Calculated properties

* AgSScSe (R3m): G0W0 from r2SCAN theoretical E_g,dir − E_g (G0W0, no excitonic effects) 0.74 eV
* KNbS2 (P63/mmc): G0W0 from r2SCAN theoretical E_g,dir − E_g (G0W0, no excitonic effects) 0.38 eV